First-principles data

r2SCAN0 run on bismuth manganite (BiMnO3) (C2/c) finished: Mn spin moment = 3.39 Bohr magnetons; vs lab value: BiMnO3 (monoclinic perovskite, C2): ordered moment = 3.2 μB (for Mn, 20 K, neutron powder diffraction)